Formula & Space group & System & Functional & Result & observed \\
\hline
Ag2Se & Pnma & - & DFT (r2SCAN) & ρ$_{calc}$ 8.00 g/cc; ΔE vs. competing phases 9 meV per atom; E$_{coh}$ 2.88 eV atom⁻¹ & Ag2Se (P212121): cohesive energy 2.91 eV per atom (heats of formation); Ag2Se (orthorhombic, P212121): density 8.2 g/cm³ \\
eta-Zr$_3$V$_3$N & - & - & DFT (r2SCAN) & ⟨ε$_2$^inter⟩ (λ = 800–2500 nm) 50.2; average C$_{abs}$/V of a small sphere in water (λ = 700–1350 nm) 4.5 μm² per μm³; average C$_{abs}$/V of a small sphere in water (λ = 400–700 nm) 13.9 μm² per μm³ & - \\
O12 Ra1 Sr3 Ti4 & I4mm & - & r2SCANh & calculated band gap 3.12 eV & - \\
As3 Sr1 & C2/m & - & DFT (r2SCAN) & ρ$_{calc}$ 5.08 g/cc; ΔE vs. competing phases -40 meV per atom; E$_{coh}$ 3.32 eV atom⁻¹; density of states at the Fermi energy 0.05 per eV per atom & - \\
As1 Cu3 S1 Se3 & Cm & - & DFT (r2SCAN) & V/N 20.5 Å³ per atom & - \\
chalcopyrite MgSiAs$_2$ & I$\bar{4}$2d & - & Boltzmann equation in r2SCAN & wave-like tunneling fraction of the lattice thermal conductivity at 300 K from the Boltzmann transport equation with r2SCAN 0.61 %; maximum-to-minimum directional phonon thermal conductivity ratio at 300 K from the r²SCAN functional 1.02; κ$_{lat}$ along the lowest-conductivity axis (T = 300 K, r²SCAN) 20.92 W m-1 K-1; r2SCAN average phonon linewidth-to-frequency ratio at 300 K 0.5 %; r2SCAN BTE lattice thermal conductivity at 300 K, averaged over x, y and z 21.06 W m-1 K-1 & - \\
C4 Pt1 Th6 & C2/m & temperature: 300 & Boltzmann equation in r2SCAN+rVV10 & mean relative phonon linewidth at 300 K (BTE, r2SCAN) 5.08 %; wave-like tunneling fraction of the lattice thermal conductivity at 300 K from the Boltzmann transport equation with r2SCAN 17.39 % & - \\
Ag4 Ba1 Te3 & Cmcm & - & r2SCAN+rVV10 & ΔE$_f$ -0.57 eV atom⁻¹ & - \\
Au4 Mg1 Sc3 & R$\bar{3}$m & - & DFT (r2SCAN) & calculated band gap 0.00 eV & - \\
SrNiSn & Pnma & - & DFT (r2SCAN) & total magnetic moment per atom 0.00 μB per atom & - \\
MgTe2O5 & Pbcn & - & DFT (r2SCAN) & total magnetic moment per atom 0.00 μB per atom & - \\
Cr2 S6 Sr3 & R$\bar{3}$c & - & DFT (r2SCAN) & shear modulus 37 GPa; Young's modulus 93 GPa & - \\
B1 Si3 Zr5(10$\bar{1}$2) surface & P6$_3$/mcm & - & DFT (r2SCAN) & E$_{vac}$ − E$_F$ 3.81 eV & - \\
Na3Lu(PO4)2 & Pnnm & - & r2SCAN0 & V/N 11.9 Å³ per atom & - \\
La1 Ni1 O4 & P$\bar{1}$ & - & r2SCAN+U & V/N 12.9 Å³ per atom & - \\
In2 Mn2 O7 & Fd$\bar{3}$m & - & r2SCAN+rVV10 & shear modulus 111 GPa; Young's modulus 287 GPa & - \\